compound, space group, functional, V 3d orbital occupancy per atom, occupied V 3d band centre relative to the VBM [eV], O 2p orbital occupancy per atom, occupied O 2p band centre relative to the VBM [eV]
Cr2InO6V, #146, r2SCAN+U, 3.1, -2.07, 5.0, -4.13